| Formula | Case | Functional | Result |
|---|---|---|---|
| the transition state of the gas-phase ligand exchange Ti(CH3)2Cp2 + Si2H6 → TiH(CH3)Cp2 + CH3SiH2SiH3 | singlet path | ωB97X-D3(BJ) | Si-C distance (forming bond) 2.04 Å; Si-C Mayer bond order (forming bond) 0.75 |
| first-order saddle point on the gas-phase protolysis pathway from SiF₂(CH₃)₂ + HF to SiF₃CH₃ + CH₄ | on the singlet potential energy surface | ωB97X-D3(BJ) | Si-C distance (breaking bond) 2.08 Å; Si-C Mayer bond order (breaking bond) 0.71; H-F distance (breaking bond) 1.21 Å; H-F Mayer bond order (breaking bond) 0.36; Si-F distance (forming bond) 1.93 Å; Si-F Mayer bond order (forming bond) 0.56 |
| intermediate in the aqueous cleavage of the Si-C bond of SiF3-C6H5 (a cluster model of a low-k film, as made or after a plasma) by acid hydrolysis with H3O⁺ | 3 further explicit waters, etchant at 1 mol/L, associative path; at this point: adduct | B3LYP-D4/C-PCM | Si-C distance (bond to the leaving group) 1.850 Å; Si-O distance (new bond) 1.994 Å; angle between the new bond and the bond to the leaving group 91 degrees |
| the first intermediate in the aqueous cleavage of the Si-C bond of SiF3-CH=CH2 (a cluster model of a low-k film, as made or after a plasma) by water | 3 further explicit waters, in pure water, associative path; at this point: adduct | B3LYP-D4/C-PCM | Si-C distance (bond to the leaving group) 1.858 Å; Si-O distance (new bond) 1.741 Å; angle between the new bond and the bond to the leaving group 122 degrees |